DFT results

Crystal, System, Theory, Remark, Quadrupole coupling C_Q of ⁷¹Ga [MHz]
underdense amorphous InGaZnO4 of density 5.24 g/cm³, "Ga atom (bonded to 5 O; 2.90 Å from the defect) at an O vacancy holding two H (charge +2; as one H on metal and a hydroxyl; the missing O was bonded to 2 In and 2 Zn; nearest metals In at 2.0 Å, In at 2.2 Å, Zn at 2.2 Å, Zn at 2.3 Å and Ga at 3.4 Å)", HSE06 on r2SCAN geometries, such values missed their lab check; a learned potential made the glass, -18.1